Relaxed structures from a DFT study of these cases:
- trichloro(cyclopentadienyl)hafnium adsorbed on a full inhibitor layer of acetic acid (bound by AcOH + OH* → C2H3O2* + H2O; 6.7 per nm²) on amorphous HfO2 with 6.7 OH per nm²
- trichloro(cyclopentadienyl)hafnium adsorbed on a full inhibitor layer of acetic acid (bound by AcOH + OH* → C2H3O2* + H2O; 6.7 per nm²), less one molecule per cell, on amorphous HfO2 with 6.7 OH per nm²
- the reaction [C2H3O2]* + HfCpCl3 → Cl* + [C2H3O2]Hf(C5H5)Cl2* (HfCpCl3 = trichloro(cyclopentadienyl)hafnium) at a full inhibitor layer of acetic acid (bound by AcOH + OH* → C2H3O2* + H2O; 6.7 per nm²), less one molecule per cell, on amorphous HfO2 with 6.7 OH per nm²
- the reaction O-H* + HfCpCl3 → O-HfCl3* + CpH (HfCpCl3 = trichloro(cyclopentadienyl)hafnium) at a full inhibitor layer of acetic acid (bound by AcOH + OH* → C2H3O2* + H2O; 6.7 per nm²), less one molecule per cell, on amorphous HfO2 with 6.7 OH per nm²
- the reaction O-H* + HfCpCl3 → O-Hf(C5H5)Cl2* + HCl (HfCpCl3 = trichloro(cyclopentadienyl)hafnium) at a full inhibitor layer of acetic acid (bound by AcOH + OH* → C2H3O2* + H2O; 6.7 per nm²), less one molecule per cell, on amorphous HfO2 with 6.7 OH per nm²

They can include metastable forms and reference structures, such as a clean host or a free molecule. Learned potentials proposed many of the starting structures, and made any amorphous part.

A slab (C21Cl3H35Hf29O71), relaxed in r2SCAN+rVV10 with the first 49 atoms held:
159
Lattice="11.0452 0 0 -0.3012 10.8186 0 0 0 32.5" pbc="T T F"
H 3.936 6.808 6
O 4.147 7.473 6.655
H 0.503 1.544 7.021
H 2.618 3.776 7.005
O 1.034 0.885 7.479
O 1.971 3.436 7.627
H 6.892 8.544 7.691
O 1.544 9.102 7.869
O 9.528 8.735 8.066
Hf 3.057 7.979 8.209
H 4.377 10.627 8.22
O 2.018 6.307 8.3
O 4.565 9.685 8.312
O 6.901 8.257 8.61
Hf -0.088 9.996 8.559
O 10.165 4.413 8.75
Hf 2.333 1.742 8.914
O 4.261 1.958 8.916
Hf 1.026 4.792 8.981
H 6.879 6.044 8.958
O 9.872 0.572 9.287
O 6.962 5.309 9.578
O 7.571 2.533 9.751
Hf 8.725 8.243 9.782
O 1.72 0.124 9.932
Hf 5.617 9.168 10.042
O 1.548 3.061 10.13
Hf 8.717 4.309 10.109
O 3.958 7.954 10.117
Hf 5.618 2.347 10.356
O 9.403 6.454 10.389
O 10.53 9.066 10.431
O 5.564 0.263 10.567
Hf 8.797 1.012 10.78
O 7.66 9.826 10.836
O 0.983 5.385 10.872
O 5.046 4.194 10.951
O 6.887 7.56 10.973
O 9.74 2.813 11.216
Hf 6.206 5.764 11.69
O 1.466 8.172 11.661
Hf 0.733 10.249 11.7
Hf -0.152 6.857 11.828
Hf 0.517 3.438 11.92
O 7.726 4.499 11.956
O 4.279 2.079 12.061
O 6.846 1.814 12.203
Hf 3.387 7.977 12.179
O 5.192 9.052 12.168
O 9.967 0.153 12.207
O 0.991 1.481 12.329
O 4.174 6.11 12.333
O 10.296 5.021 12.573
O 2.808 10.172 12.557
Hf 5.186 0.303 12.67
Hf 4.024 4.001 12.701
O 9.399 8.084 12.788
Hf 7.4 8.682 12.77
O 2.129 3.858 13.302
O 6.775 6.82 13.456
O 6.678 10.45 13.511
Hf 7.376 3.125 13.667
O 5.635 4.118 13.742
O 0.413 9.863 13.697
Hf 10.679 1.022 13.917
O 0.442 6.823 13.897
O 8.752 1.687 14.246
O 10.905 3.082 14.167
O 3.032 8.134 14.223
O 4.282 0.467 14.541
Hf 10.253 5.093 14.538
Hf 2.224 10.062 14.645
O 8.263 4.645 14.794
Hf 10.153 8.597 14.898
O 7.932 8.715 14.866
O 1.485 1.112 15.048
Hf 7.891 0.095 15.243
Hf 1.714 3.104 15.2
O 6.504 1.83 15.296
O 3.529 5.58 15.326
O 9.599 10.543 15.285
Hf 7.437 6.669 15.375
O 9.447 6.729 15.405
Hf 1.91 6.829 15.357
O 0.892 4.958 15.681
O 1.044 8.63 15.811
O 3.647 2.979 15.938
O 5.654 7.772 16.027
O 5.733 9.995 16.123
Hf 4.866 1.328 16.288
O 6.245 5.206 16.552
C 5.477 8.851 16.641
O 3.018 10.462 16.682
Hf 3.966 4.808 17.022
O 9.666 8.676 17.088
O 0.937 2.757 17.215
H 8.345 3.036 17.192
C 6.581 4.18 17.243
O 8.109 0.462 17.347
O 2.552 6.602 17.444
O 7.91 7.313 17.426
H 8.62 4.769 17.528
O 5.624 3.424 17.583
C 2.779 0.24 17.716
C 7.962 3.921 17.708
H 0.69 0.107 17.751
C 8.89 8.035 17.825
O 6.053 0.934 18.072
O 3.358 1.261 18.115
O 0.415 6.593 18.05
H 4.129 8.111 18.097
C 4.989 8.775 18.05
C 1.401 3.307 18.242
O 2.442 4.047 18.213
H 1.179 9.44 18.202
C 7.266 0.665 18.277
C 1.236 10.521 18.318
C 1.583 6.655 18.369
H 4.778 9.743 18.491
H 5.792 8.28 18.601
H 7.92 3.699 18.779
O 4.771 5.718 18.79
C 9.082 8.125 19.314
H 1.462 0.024 19.357
H -0.061 2.383 19.495
C 0.726 3.13 19.557
H 9.957 8.725 19.553
C 7.741 0.607 19.689
H 9.203 7.119 19.719
H 8.738 0.178 19.754
C 2.036 6.803 19.793
H 8.196 8.568 19.775
H 0.289 4.089 19.851
H 2.816 7.561 19.877
C 5.136 5.468 19.978
H 7.765 1.623 20.098
H 2.459 5.851 20.125
H 6.735 6.836 20.057
H 7.03 0.061 20.31
H 1.471 2.853 20.305
H 1.187 7.06 20.422
O 4.875 4.374 20.541
C 5.878 6.568 20.675
H 5.232 7.448 20.735
Cl 3.762 1.687 21.271
Cl 7.638 3.89 21.519
H 6.222 6.279 21.66
Hf 5.412 3.128 22.238
H 3.941 5.906 22.715
Cl 6.557 1.147 23.011
H 2.517 3.711 23.299
C 4.271 5.083 23.332
C 3.514 3.933 23.647
C 5.54 4.959 23.948
H 6.355 5.665 23.892
C 4.315 3.094 24.455
C 5.565 3.73 24.644
H 4.042 2.117 24.822
H 6.404 3.324 25.186

A slab (C21Cl3H35Hf29O71), relaxed in r2SCAN+rVV10 with the first 49 atoms held:
159
Lattice="11.0452 0 0 -0.3012 10.8186 0 0 0 32.5" pbc="T T F"
H 3.936 6.808 6
O 4.147 7.473 6.655
H 0.503 1.544 7.021
H 2.618 3.776 7.005
O 1.034 0.885 7.479
O 1.971 3.436 7.627
H 6.892 8.544 7.691
O 1.544 9.102 7.869
O 9.528 8.735 8.066
Hf 3.057 7.979 8.209
H 4.377 10.627 8.22
O 2.018 6.307 8.3
O 4.565 9.685 8.312
O 6.901 8.257 8.61
Hf -0.088 9.996 8.559
O 10.165 4.413 8.75
Hf 2.333 1.742 8.914
O 4.261 1.958 8.916
Hf 1.026 4.792 8.981
H 6.879 6.044 8.958
O 9.872 0.572 9.287
O 6.962 5.309 9.578
O 7.571 2.533 9.751
Hf 8.725 8.243 9.782
O 1.72 0.124 9.932
Hf 5.617 9.168 10.042
O 1.548 3.061 10.13
Hf 8.717 4.309 10.109
O 3.958 7.954 10.117
Hf 5.618 2.347 10.356
O 9.403 6.454 10.389
O 10.53 9.066 10.431
O 5.564 0.263 10.567
Hf 8.797 1.012 10.78
O 7.66 9.826 10.836
O 0.983 5.385 10.872
O 5.046 4.194 10.951
O 6.887 7.56 10.973
O 9.74 2.813 11.216
Hf 6.206 5.764 11.69
O 1.466 8.172 11.661
Hf 0.733 10.249 11.7
Hf -0.152 6.857 11.828
Hf 0.517 3.438 11.92
O 7.726 4.499 11.956
O 4.279 2.079 12.061
O 6.846 1.814 12.203
Hf 3.387 7.977 12.179
O 5.192 9.052 12.168
O 9.969 0.153 12.206
O 0.993 1.482 12.329
O 4.175 6.11 12.334
O 10.295 5.022 12.574
O 2.81 10.171 12.559
Hf 5.182 0.303 12.671
Hf 4.024 4.001 12.701
O 9.402 8.085 12.789
Hf 7.402 8.682 12.769
O 2.129 3.857 13.3
O 6.776 6.82 13.452
O 6.678 10.45 13.506
Hf 7.376 3.124 13.665
O 5.635 4.117 13.742
O 0.414 9.863 13.697
Hf 10.681 1.022 13.917
O 0.443 6.823 13.9
O 8.754 1.686 14.242
O 10.905 3.082 14.167
O 3.029 8.131 14.224
O 4.281 0.468 14.544
Hf 10.253 5.093 14.54
Hf 2.224 10.063 14.65
O 8.26 4.646 14.798
Hf 10.152 8.597 14.899
O 7.933 8.714 14.865
O 1.488 1.114 15.047
Hf 7.894 0.093 15.236
Hf 1.717 3.106 15.198
O 6.506 1.829 15.295
O 3.523 5.568 15.331
O 9.602 10.541 15.284
Hf 7.435 6.661 15.372
O 9.446 6.73 15.403
Hf 1.91 6.831 15.362
O 0.891 4.959 15.682
O 1.044 8.633 15.814
O 3.646 2.974 15.945
O 5.646 7.773 16.003
O 5.731 9.996 16.111
Hf 4.873 1.325 16.294
O 6.237 5.203 16.569
C 5.481 8.849 16.626
O 3.018 10.467 16.689
Hf 3.965 4.798 17.028
H 8.35 3.055 17.146
O 9.658 8.668 17.104
O 0.928 2.761 17.208
O 8.118 0.456 17.332
C 6.574 4.171 17.253
O 2.582 6.617 17.448
O 7.896 7.306 17.409
O 5.617 3.41 17.585
H 8.6 4.77 17.578
H 0.694 0.106 17.71
C 2.783 0.255 17.72
C 7.955 3.904 17.711
C 8.877 8.018 17.826
O 0.44 6.616 18.025
C 5.033 8.767 18.047
O 6.07 0.92 18.077
O 3.376 1.269 18.12
H 4.231 8.04 18.136
C 1.364 3.343 18.229
O 2.419 4.063 18.21
C 7.28 0.632 18.27
H 1.182 9.471 18.251
C 1.228 10.556 18.317
C 1.604 6.683 18.36
H 4.769 9.725 18.48
H 5.896 8.346 18.571
H 7.91 3.623 18.767
O 4.765 5.683 18.837
H 1.427 0.105 19.337
C 9.061 8.056 19.318
H 10.875 2.504 19.453
C 0.634 3.233 19.522
H 9.874 8.724 19.592
H 8.773 0.107 19.705
C 7.761 0.501 19.675
H 9.288 7.045 19.66
H 0.213 4.214 19.761
C 2.032 6.847 19.79
H 8.135 8.368 19.804
H 2.859 7.551 19.879
C 4.996 5.443 20.057
H 7.737 1.482 20.158
H 2.374 5.876 20.158
H 1.338 2.964 20.31
H 5.608 7.481 20.331
H 6.774 10.698 20.251
H 1.184 7.175 20.387
O 4.737 4.327 20.586
C 5.59 6.546 20.879
H 6.604 6.251 21.156
Cl 3.431 1.715 21.311
Cl 7.477 3.745 21.535
H 5.028 6.672 21.803
Hf 5.222 3.02 22.236
Cl 6.292 0.938 22.828
H 3.475 5.567 22.903
C 4.005 4.82 23.474
H 2.461 3.239 23.732
H 6.06 5.672 23.69
C 3.461 3.595 23.921
C 5.358 4.879 23.891
C 4.477 2.891 24.602
C 5.649 3.684 24.584
H 4.394 1.897 25.013
H 6.612 3.4 24.98

A slab (C21Cl3H35Hf29O71), relaxed in r2SCAN+rVV10 with the first 49 atoms held:
159
Lattice="11.0452 0 0 -0.3012 10.8186 0 0 0 32.5" pbc="T T F"
H 3.936 6.808 6
O 4.147 7.473 6.655
H 0.503 1.544 7.021
H 2.618 3.776 7.005
O 1.034 0.885 7.479
O 1.971 3.436 7.627
H 6.892 8.544 7.691
O 1.544 9.102 7.869
O 9.528 8.735 8.066
Hf 3.057 7.979 8.209
H 4.377 10.627 8.22
O 2.018 6.307 8.3
O 4.565 9.685 8.312
O 6.901 8.257 8.61
Hf -0.088 9.996 8.559
O 10.165 4.413 8.75
Hf 2.333 1.742 8.914
O 4.261 1.958 8.916
Hf 1.026 4.792 8.981
H 6.879 6.044 8.958
O 9.872 0.572 9.287
O 6.962 5.309 9.578
O 7.571 2.533 9.751
Hf 8.725 8.243 9.782
O 1.72 0.124 9.932
Hf 5.617 9.168 10.042
O 1.548 3.061 10.13
Hf 8.717 4.309 10.109
O 3.958 7.954 10.117
Hf 5.618 2.347 10.356
O 9.403 6.454 10.389
O 10.53 9.066 10.431
O 5.564 0.263 10.567
Hf 8.797 1.012 10.78
O 7.66 9.826 10.836
O 0.983 5.385 10.872
O 5.046 4.194 10.951
O 6.887 7.56 10.973
O 9.74 2.813 11.216
Hf 6.206 5.764 11.69
O 1.466 8.172 11.661
Hf 0.733 10.249 11.7
Hf -0.152 6.857 11.828
Hf 0.517 3.438 11.92
O 7.726 4.499 11.956
O 4.279 2.079 12.061
O 6.846 1.814 12.203
Hf 3.387 7.977 12.179
O 5.192 9.052 12.168
O 9.969 0.152 12.206
O 0.992 1.481 12.328
O 4.176 6.11 12.335
O 10.294 5.022 12.573
O 2.811 10.172 12.561
Hf 5.182 0.303 12.672
Hf 4.025 4 12.7
O 9.4 8.085 12.789
Hf 7.401 8.681 12.77
O 2.13 3.857 13.299
O 6.775 6.819 13.456
O 6.675 10.448 13.511
Hf 7.375 3.123 13.666
O 5.634 4.115 13.744
O 0.415 9.862 13.696
Hf 10.679 1.021 13.914
O 0.443 6.824 13.898
O 8.752 1.685 14.243
O 10.904 3.081 14.161
O 3.031 8.133 14.224
O 4.286 0.466 14.55
Hf 10.254 5.092 14.539
Hf 2.225 10.064 14.651
O 8.262 4.645 14.798
Hf 10.153 8.597 14.897
O 7.932 8.713 14.867
O 1.487 1.11 15.043
Hf 7.894 0.091 15.239
Hf 1.716 3.099 15.193
O 6.506 1.832 15.3
O 3.528 5.577 15.337
O 9.602 10.54 15.281
Hf 7.436 6.661 15.376
O 9.447 6.729 15.402
Hf 1.91 6.832 15.358
O 0.896 4.957 15.676
O 1.045 8.633 15.814
O 3.641 2.972 15.946
O 5.659 7.77 16.029
O 5.735 9.994 16.133
Hf 4.875 1.327 16.3
O 6.235 5.197 16.564
C 5.484 8.848 16.649
O 3.014 10.477 16.693
Hf 3.944 4.798 17.033
H 8.331 3.037 17.129
O 9.663 8.67 17.095
O 0.901 2.757 17.189
C 6.564 4.167 17.25
O 8.123 0.461 17.329
O 2.559 6.618 17.447
O 7.913 7.297 17.425
O 5.6 3.418 17.595
H 8.597 4.747 17.568
H 0.697 0.129 17.714
C 2.787 0.267 17.728
C 7.945 3.886 17.701
C 8.894 8.017 17.828
O 0.416 6.604 18.022
O 6.082 0.931 18.089
O 3.392 1.273 18.13
H 4.136 8.108 18.103
C 5 8.767 18.059
C 1.303 3.38 18.202
O 2.379 4.067 18.199
C 7.292 0.635 18.274
H 1.178 9.491 18.259
C 1.228 10.577 18.324
C 1.579 6.676 18.358
H 4.793 9.734 18.502
H 5.8 8.264 18.608
H 7.904 3.597 18.755
O 4.751 5.7 18.814
H 1.428 0.129 19.342
C 9.095 8.077 19.318
H 10.772 2.594 19.406
C 0.49 3.368 19.449
H 0.003 4.345 19.531
H 9.953 8.696 19.566
H 8.797 0.098 19.688
C 7.786 0.494 19.672
H 9.253 7.065 19.691
C 2.008 6.834 19.787
H 8.2 8.477 19.798
H 2.813 7.563 19.879
C 5.036 5.453 20.021
H 2.383 5.871 20.143
H 6.706 6.737 20.142
H 7.765 1.472 20.162
H 1.137 3.232 20.315
H 6.802 10.691 20.252
H 1.155 7.131 20.393
O 4.655 4.397 20.595
C 5.825 6.506 20.74
H 5.227 7.42 20.806
Cl 3.145 1.922 21.36
Cl 7.379 3.629 21.471
H 6.132 6.186 21.729
Hf 5.099 3.039 22.209
Cl 5.997 0.849 22.692
H 3.975 5.907 22.984
C 4.28 5.02 23.518
H 2.401 3.829 23.602
C 3.445 3.931 23.852
H 6.459 5.353 23.872
C 5.584 4.733 23.987
C 4.233 2.966 24.52
C 5.555 3.464 24.605
H 3.899 1.997 24.856
H 6.402 2.941 25.02

A slab (C16H30Hf28O71), relaxed in r2SCAN+rVV10 with the first 49 atoms held:
145
Lattice="11.0452 0 0 -0.3012 10.8186 0 0 0 30" pbc="T T F"
H 3.936 6.808 6
O 4.147 7.473 6.655
H 0.503 1.544 7.021
H 2.618 3.776 7.005
O 1.034 0.885 7.479
O 1.971 3.436 7.627
H 6.892 8.544 7.691
O 1.544 9.102 7.87
O 9.528 8.735 8.066
Hf 3.057 7.979 8.209
H 4.377 10.627 8.22
O 2.018 6.307 8.3
O 4.565 9.685 8.312
O 6.901 8.257 8.61
Hf -0.088 9.996 8.559
O 10.165 4.413 8.75
Hf 2.333 1.742 8.914
O 4.261 1.958 8.916
Hf 1.026 4.792 8.981
H 6.879 6.044 8.958
O 9.872 0.572 9.287
O 6.962 5.309 9.578
O 7.571 2.533 9.751
Hf 8.725 8.243 9.782
O 1.72 0.124 9.932
Hf 5.617 9.168 10.042
O 1.548 3.061 10.13
Hf 8.717 4.309 10.109
O 3.958 7.954 10.117
Hf 5.618 2.347 10.356
O 9.403 6.454 10.389
O 10.53 9.066 10.431
O 5.564 0.263 10.567
Hf 8.797 1.012 10.78
O 7.66 9.826 10.836
O 0.983 5.385 10.872
O 5.046 4.194 10.951
O 6.887 7.56 10.973
O 9.74 2.813 11.216
Hf 6.206 5.764 11.69
O 1.466 8.172 11.661
Hf 0.733 10.249 11.7
Hf -0.152 6.857 11.828
Hf 0.517 3.438 11.92
O 7.726 4.499 11.956
O 4.279 2.079 12.061
O 6.846 1.814 12.203
Hf 3.387 7.977 12.179
O 5.192 9.052 12.168
O 9.961 0.153 12.211
O 0.987 1.48 12.327
O 4.176 6.109 12.336
O 10.293 5.021 12.568
O 2.809 10.175 12.557
Hf 5.181 0.301 12.672
Hf 4.023 4 12.702
O 9.4 8.085 12.789
Hf 7.401 8.684 12.77
O 2.129 3.854 13.305
O 6.777 6.82 13.453
O 6.675 10.449 13.518
Hf 7.378 3.124 13.66
O 5.634 4.107 13.744
O 0.41 9.864 13.696
Hf 10.674 1.023 13.918
O 0.445 6.822 13.893
O 10.901 3.082 14.161
O 3.031 8.141 14.221
O 8.746 1.685 14.257
O 4.287 0.459 14.548
Hf 10.256 5.094 14.534
Hf 2.221 10.065 14.647
O 8.268 4.645 14.786
Hf 10.153 8.598 14.894
O 7.934 8.714 14.867
O 1.481 1.113 15.042
Hf 1.712 3.106 15.204
Hf 7.885 0.088 15.251
O 6.504 1.817 15.308
O 3.532 5.596 15.34
O 9.597 10.544 15.291
Hf 7.442 6.661 15.37
O 9.452 6.73 15.402
Hf 1.914 6.828 15.355
O 0.887 4.957 15.682
O 1.043 8.633 15.812
O 3.631 2.961 15.943
O 5.663 7.759 16.026
O 5.744 9.981 16.148
Hf 4.859 1.34 16.294
O 6.259 5.18 16.516
C 5.481 8.832 16.65
O 3.009 10.497 16.688
H 8.376 3.083 17.035
Hf 3.958 4.823 17.05
O 9.664 8.677 17.09
O 0.886 2.725 17.211
C 6.577 4.157 17.21
O 8.108 0.462 17.38
O 2.497 6.612 17.441
O 7.915 7.302 17.423
O 5.614 3.41 17.556
H 8.595 4.76 17.597
H 0.68 0.052 17.682
C 2.768 0.24 17.74
C 7.962 3.876 17.663
C 8.877 8.046 17.823
H 4.036 8.161 18.038
C 4.956 8.741 18.046
O 6.042 0.93 18.087
O 0.383 6.55 18.133
O 3.353 1.237 18.189
C 1.372 3.292 18.219
O 2.391 4.049 18.158
H 1.182 9.42 18.205
C 7.256 0.68 18.292
C 1.209 10.505 18.298
C 1.563 6.644 18.4
H 4.811 9.712 18.508
H 5.679 8.141 18.604
H 7.922 3.51 18.69
O 4.774 5.724 18.731
H 1.377 0.023 19.324
C 9.043 8.166 19.314
H -0.013 2.34 19.539
C 0.746 3.118 19.561
H 9.814 8.894 19.556
C 7.707 0.635 19.722
H 9.338 7.191 19.703
H 8.787 0.543 19.795
H 0.288 4.07 19.843
C 2.074 6.795 19.803
H 8.095 8.442 19.778
C 5.056 5.269 19.933
H 2.88 7.527 19.854
H 6.927 6.307 20.037
H 2.489 5.838 20.129
H 7.344 1.521 20.244
H 6.935 10.595 20.206
H 1.526 2.897 20.291
O 4.562 4.27 20.424
H 1.254 7.079 20.459
C 6.056 6.129 20.67
H 5.607 7.106 20.873
H 6.347 5.666 21.609

A slab (C21Cl3H35Hf29O71), relaxed in r2SCAN+rVV10 with the first 49 atoms held:
159
Lattice="11.0452 0 0 -0.3012 10.8186 0 0 0 32.5" pbc="T T F"
H 3.936 6.808 6
O 4.147 7.473 6.655
H 0.503 1.544 7.021
H 2.618 3.776 7.005
O 1.034 0.885 7.479
O 1.971 3.436 7.627
H 6.892 8.544 7.691
O 1.544 9.102 7.869
O 9.528 8.735 8.066
Hf 3.057 7.979 8.209
H 4.377 10.627 8.22
O 2.018 6.307 8.3
O 4.565 9.685 8.312
O 6.901 8.257 8.61
Hf -0.088 9.996 8.559
O 10.165 4.413 8.75
Hf 2.333 1.742 8.914
O 4.261 1.958 8.916
Hf 1.026 4.792 8.981
H 6.879 6.044 8.958
O 9.872 0.572 9.287
O 6.962 5.309 9.578
O 7.571 2.533 9.751
Hf 8.725 8.243 9.782
O 1.72 0.124 9.932
Hf 5.617 9.168 10.042
O 1.548 3.061 10.13
Hf 8.717 4.309 10.109
O 3.958 7.954 10.117
Hf 5.618 2.347 10.356
O 9.403 6.454 10.389
O 10.53 9.066 10.431
O 5.564 0.263 10.567
Hf 8.797 1.012 10.78
O 7.66 9.826 10.836
O 0.983 5.385 10.872
O 5.046 4.194 10.951
O 6.887 7.56 10.973
O 9.74 2.813 11.216
Hf 6.206 5.764 11.69
O 1.466 8.172 11.661
Hf 0.733 10.249 11.7
Hf -0.152 6.857 11.828
Hf 0.517 3.438 11.92
O 7.726 4.499 11.956
O 4.279 2.079 12.061
O 6.846 1.814 12.203
Hf 3.387 7.977 12.179
O 5.192 9.052 12.168
O 9.954 0.162 12.225
O 0.982 1.476 12.308
O 4.18 6.108 12.344
O 10.289 5.023 12.554
O 2.812 10.166 12.583
Hf 5.173 0.295 12.679
Hf 4.021 4.008 12.694
O 9.404 8.091 12.778
Hf 7.405 8.69 12.764
O 2.131 3.829 13.285
O 6.789 6.819 13.428
O 6.674 10.458 13.514
Hf 7.375 3.116 13.649
O 0.415 9.875 13.698
O 5.617 4.081 13.764
Hf 10.701 1.046 13.927
O 0.428 6.837 13.902
O 10.925 3.099 14.162
O 3.021 8.082 14.23
O 8.755 1.701 14.275
Hf 10.222 5.097 14.516
O 4.289 0.384 14.605
Hf 2.2 10.076 14.68
O 8.234 4.658 14.766
O 7.953 8.735 14.844
Hf 10.145 8.597 14.884
O 1.53 1.16 15
Hf 7.912 0.074 15.244
Hf 1.76 3.189 15.223
O 6.488 1.802 15.266
O 9.624 10.557 15.299
O 3.349 5.281 15.354
Hf 7.425 6.633 15.352
O 9.435 6.734 15.39
Hf 1.894 6.807 15.377
O 0.809 4.981 15.682
O 5.631 7.767 15.829
O 1.069 8.666 15.805
O 5.764 9.962 16.134
O 3.578 2.788 16.215
Hf 4.932 1.27 16.299
O 6.232 5.222 16.563
C 5.541 8.773 16.576
H 8.405 3.14 16.821
O 2.977 10.599 16.91
O 0.732 2.769 17.137
Hf 3.946 4.697 17.13
O 9.633 8.683 17.084
H 0.777 0.257 17.175
C 6.616 4.186 17.217
O 7.861 7.334 17.339
O 8.044 0.508 17.367
O 2.717 6.702 17.403
O 5.68 3.388 17.538
C 8.027 3.869 17.542
H 8.64 4.768 17.523
O 0.556 6.798 17.821
C 8.813 8.055 17.789
O 2.137 4.216 18.049
C 5.186 8.574 17.998
C 2.349 10.514 18.04
O 5.978 0.875 18.132
C 1.079 3.506 18.089
H 4.183 8.155 18.06
H 0.466 9.564 18.055
C 0.868 10.582 18.058
C 7.221 0.7 18.31
C 1.696 6.805 18.257
H 5.856 7.811 18.397
H 8.049 3.436 18.539
H 5.234 9.485 18.572
O 4.575 5.431 18.941
H 0.844 0.278 18.961
O 2.996 10.358 19.104
H 10.722 4.578 19.215
C 0.219 3.631 19.301
C 8.91 8.135 19.284
H 10.545 2.816 19.352
O 6.719 5.285 19.519
H 9.644 8.877 19.591
H 8.808 0.64 19.741
C 7.725 0.727 19.715
C 2.026 6.928 19.705
H 9.195 7.15 19.66
H 7.932 8.358 19.713
C 5.538 5.353 19.831
Cl 3.416 2.297 19.885
H 2.747 7.732 19.87
H 2.516 6.008 20.028
H 7.387 1.642 20.206
H 0.839 3.678 20.195
H 1.116 7.097 20.277
H 6.968 10.725 20.276
H 0.66 9.458 20.663
Hf 3.656 0.212 21.127
H 0.711 1.285 21.084
Cl 4.812 9.104 21.186
C 5.08 5.352 21.26
H 4.5 4.444 21.439
H 4.437 6.213 21.445
C 1.092 10.016 21.477
C 1.262 0.59 21.697
H 5.935 5.377 21.931
Cl 5.286 1.391 22.437
C 1.926 9.491 22.49
H 2.246 8.465 22.579
C 2.021 0.924 22.841
H 2.163 1.915 23.243
C 2.318 10.557 23.33
H 2.994 10.49 24.168

A slab (C19Cl3H33Hf29O70), relaxed in r2SCAN+rVV10 with the first 49 atoms held:
154
Lattice="11.0452 0 0 -0.3012 10.8186 0 0 0 32.5" pbc="T T F"
H 3.936 6.808 6
O 4.147 7.473 6.655
H 0.503 1.544 7.021
H 2.618 3.776 7.005
O 1.034 0.885 7.479
O 1.971 3.436 7.627
H 6.892 8.544 7.691
O 1.544 9.102 7.869
O 9.528 8.735 8.066
Hf 3.057 7.979 8.209
H 4.377 10.627 8.22
O 2.018 6.307 8.3
O 4.565 9.685 8.312
O 6.901 8.257 8.61
Hf -0.088 9.996 8.559
O 10.165 4.413 8.75
Hf 2.333 1.742 8.914
O 4.261 1.958 8.916
Hf 1.026 4.792 8.981
H 6.879 6.044 8.958
O 9.872 0.572 9.287
O 6.962 5.309 9.578
O 7.571 2.533 9.751
Hf 8.725 8.243 9.782
O 1.72 0.124 9.932
Hf 5.617 9.168 10.042
O 1.548 3.061 10.13
Hf 8.717 4.309 10.109
O 3.958 7.954 10.117
Hf 5.618 2.347 10.356
O 9.403 6.454 10.389
O 10.53 9.066 10.431
O 5.564 0.263 10.567
Hf 8.797 1.012 10.78
O 7.66 9.826 10.836
O 0.983 5.385 10.872
O 5.046 4.194 10.951
O 6.887 7.56 10.973
O 9.74 2.813 11.216
Hf 6.206 5.764 11.69
O 1.466 8.172 11.661
Hf 0.733 10.249 11.7
Hf -0.152 6.857 11.828
Hf 0.517 3.438 11.92
O 7.726 4.499 11.956
O 4.279 2.079 12.061
O 6.846 1.814 12.203
Hf 3.387 7.977 12.179
O 5.192 9.052 12.168
O 9.976 0.178 12.217
O 1.001 1.496 12.327
O 4.173 6.112 12.335
O 2.801 10.157 12.55
O 10.297 5.015 12.572
Hf 5.199 0.303 12.663
Hf 4.01 4 12.671
O 9.396 8.094 12.786
Hf 7.392 8.685 12.778
O 2.133 3.885 13.323
O 6.759 6.828 13.465
O 6.682 10.459 13.51
Hf 7.347 3.117 13.691
O 5.602 4.126 13.731
O 0.402 9.897 13.687
Hf 10.725 1.054 13.935
O 0.429 6.818 13.9
O 8.776 1.709 14.223
O -0.084 3.1 14.223
O 3.007 8.094 14.235
O 4.302 0.368 14.534
Hf 10.223 5.08 14.543
Hf 2.207 10.049 14.632
O 8.251 4.631 14.795
Hf 10.117 8.605 14.863
O 7.927 8.748 14.87
O 1.566 1.179 15.038
Hf 7.931 0.123 15.223
O 6.477 1.817 15.25
Hf 1.782 3.2 15.259
O 9.63 10.563 15.3
Hf 7.405 6.615 15.385
O 9.417 6.733 15.38
Hf 1.846 6.84 15.391
O 3.34 5.453 15.478
O 0.795 4.999 15.764
O 0.986 8.672 15.761
O 3.782 2.872 16.053
O 5.659 7.863 16.069
O 5.814 10.07 16.224
Hf 4.899 1.191 16.266
O 6.215 5.187 16.442
O 3.024 10.369 16.683
C 5.669 8.897 16.754
H 6.854 4.633 16.967
Hf 4.297 4.681 16.984
O 9.679 8.618 17.118
O 8.202 0.684 17.285
O 1.097 2.786 17.262
O 7.904 7.268 17.413
H 0.717 0.147 17.564
O 1.913 7.027 17.571
C 2.8 0.132 17.73
C 8.899 7.949 17.829
O 6.185 1.269 18.041
H 1.049 9.438 18.105
O 3.47 1.055 18.23
C 7.423 1.064 18.198
C 1.485 3.481 18.241
O 2.541 4.17 18.238
O 3.947 6.378 18.19
C 5.549 8.879 18.246
C 1.171 10.515 18.219
O 7.571 4.052 18.419
C 2.798 6.861 18.444
O 5.361 3.909 18.643
H 5.525 7.869 18.633
H 4.659 9.433 18.552
H 6.4 9.423 18.658
C 6.543 4.191 19.091
H 1.313 0.034 19.241
H 10.692 3.942 19.173
C 9.134 7.923 19.318
H 9.061 1.451 19.5
C 0.605 3.497 19.456
C 8.008 1.193 19.575
H 9.473 6.92 19.59
H 9.886 8.653 19.609
H 0.394 2.471 19.765
C 2.513 7.254 19.857
H 8.2 8.098 19.854
H 1.491 7.603 19.973
H 7.924 0.221 20.072
H 5.205 1.464 20.109
H 7.474 1.931 20.165
H 3.208 8.04 20.159
H 1.055 4.058 20.271
H 6.516 5.869 20.353
C 6.597 4.785 20.474
H 2.711 6.397 20.504
H 2.688 2.088 20.574
H 7.552 4.573 20.953
C 4.817 1.786 21.066
H 5.762 4.453 21.087
C 3.472 2.128 21.312
Cl 5.169 9.385 21.698
Cl 1.526 10.155 21.994
C 5.531 1.933 22.284
H 6.58 1.722 22.436
Hf 3.951 0.09 22.64
C 3.346 2.483 22.679
H 2.433 2.763 23.183
C 4.625 2.378 23.277
H 4.859 2.56 24.314
Cl 3.734 10.451 24.929
